Simulation summary

formula & space group & system & theory & wavenumber of the lowest-lying optical phonon at the Brillouin zone centre (negative if imaginary) [cm-1] \\
\hline
MoSi2-type TaNi2 & - & +1.5% biaxial strain in the (100) plane & DFT (PBE) & 165.2 \\
Be2RuPt & P4/mmm & at 8 GPa & CHGNet 0.3.0 (machine-learned potential) & 52.15 \\
TlGaPAs & Pmm2 & -1% uniaxial strain along [001] & PET-MAD-S 1.6 (machine-learned potential) & 51.29 \\
Mn2Co4GeSb & R-3m & - & PET-OMat-S (machine-learned potential) & 119.9 \\